Simulation summary

AlN(0001) with 0.75 F per top-layer Al atom, surface Al atom (bonded to 3 N, and to N of the adsorbate; 1.6 Å below the adsorbate-free surface's top heavy atom; one of 2 alike) beside intact adsorbed Hf(NMe2)4, θ = 1.00 nm⁻² by r2SCAN on r2SCAN+rVV10 geometries (remark: the slab has an unscreened polarization field; partly dissociated, with a bond stretched by over 18%; a bond of the surface opens) -> ground-state QTAIM charge of Al 2.40 e, net Bader charge of the core-ionized aluminum atom, core-hole charge included 2.60 e
h-boron nitride (space group P63/mmc), B_{N}-Al_{B} complex, at the measured lattice, charge -2, atom: Al with 2 N at 1.77 Å and 1 B at 1.88 Å, part of the defect by r2SCAN -> Al Bader charge q (ground state) 2.29 e
single Al impurity in organosilicate low-k glass (SiCOH) with one methyl group for each three Si, 0 charge state, average over supercells by r2SCAN (remark: the glass is a bond-switching model) -> Bader charge of Al at the highest-energy point of the migration path 1.03 e, strain energy of the amorphous host at the migration saddle point 4.66 eV
clean Al(111) surface, surface Al atom (bonded to 7 Al, and to Cl of the adsorbate; 0.3 Å above the adsorbate-free surface's top heavy atom) beside intact adsorbed WCl5, θ = 0.91 nm⁻² by r2SCAN on r2SCAN+rVV10 geometries (remark: may be in another magnetic state) -> ground-state QTAIM charge of Al 0.49 e, net Bader charge of the core-ionized aluminum atom, core-hole charge included -0.73 e
sapphire (aluminum(III) oxide), F_{O}-C_{O} complex, in the q = -3 charge state by r2SCAN (remark: leaves out electrons in basins with no nucleus) -> q_Bader(Al) for one atom 3.6 Å from the defect center 2.47 e